Within r²SCAN+rVV10, HgMgSe2 [I-42d, no. 122] is found to have a ΔE_f of -0.8 eV atom⁻¹.

Fe3YLa2Si6 [C2/m, no. 12] was studied in r²SCAN+rVV10, where its ΔE_f equals -0.5 eV atom⁻¹.

Within r2SCAN meta-GGA, L21 Ru2TiGe is found to have a ΔE_f of -0.8 eV atom⁻¹.

Hf2RuAu [Fm-3m] was studied in SevenNet-l3i5 (machine-learned potential), where its ΔE_f equals -0.5 eV atom⁻¹.

HfZrMo4 [F-43m] was studied in DFT-LDA, where its ΔE_f equals -0.1 eV atom⁻¹.

Within r²SCAN+D3(BJ)-ATM, AlNaP2SeS5 [P1, no. 1] is found to have a ΔE_f of -0.8 eV atom⁻¹.

CaO3 [Aea2, no. 41] was studied in optB88-vdW, where its ΔE_f equals -1.8 eV atom⁻¹.

Within revTPSS, Ni2ZrSc [Amm2, no. 38] (remark: doubtful: it includes the strain energy of another functional's geometry) is found to have a ΔE_f of -0.4 eV atom⁻¹.